[HSE06 hybrid DFT] ScZn2 (P6/mmm), (11-20) surface, 8.6 Å film: electron work function = 4.25 eV
[GGA-PBEsol] CoAg3Al3 (11-20) surface (R3m), 4.3-Å-thick slab: electron work function = 4.29 eV
[DFT-LDA] ZnAl (100) surface (P4/nmm), 9.8-Å-thick slab (remark: doubtful): electron work function = 4.34 eV
[GGA-PBEsol] Co5Ge3 (10-11) surface (P6_3/mcm), 3.7-Å-thick slab: electron work function = 4.73 eV
[GGA-PBEsol] Ti3In2 (0001) surface (R-3m), 4.9-Å-thick slab: electron work function = 4.38 eV
[vdW-DF2] Co5CuAl6 (010) surface (Cmmm), 12.1-Å-thick slab: electron work function = 4.87 eV
[r2SCAN-L] TiRh3, (111)-oriented slab, ≈13-Å-thick layer: electron work function = 4.61 eV
[r2SCAN meta-GGA] Mg3Pd2In (110) surface (P4/mmm), 4.4-Å-thick slab: electron work function = 3.97 eV